DFT results

[LAK on r2SCAN geometries] amorphous InGaZnO4 (cooled at 3 K/ps), O atom (bonded to 2 In and 2 Zn; 3.05 Å from the defect) at an O vacancy holding one H (charge +1; as H on metal; the missing O was bonded to 2 In and 1 Ga; nearest metals Ga at 1.8 Å, In at 2.0 Å, In at 2.4 Å, Zn at 3.2 Å and Zn at 3.3 Å) (remark: such values missed their lab check; a learned potential made the glass): C_Q(¹⁷O) = 2.48 MHz